With LDA, we obtain for rhombohedral PtRhCo2 in R-3m an electronic DOS in a window of about ±0.2 eV centered on the Fermi energy of 1.274 states/eV per atom, an average band velocity magnitude at E_F of 3.259 10⁵ m/s, a spin polarization P close to the Fermi level of -49.59 % and a largest atomic spin magnetic moment of 1.955 Bohr magnetons.